DFT results

[r2SCAN+rVV10] clean W(110), reaction Hf(NMe2)4 → C8H23HfN4* + H* (by C-H scission; Hf(NMe2)4 = tetrakis(dimethylamido)hafnium) at a full inhibitor layer of 1,3-dimethylimidazol-2-ylidene (bound by IMe → C5H7N2* + ½ H2; 3.4 per nm²), 1.48 nm² cell: qB(reacting W, TS) from Bader charge analysis = 0.21 e, qB(reacting C, TS) from Bader charge analysis = 0.17 e, qB(reacting H, TS) from Bader charge analysis = -0.26 e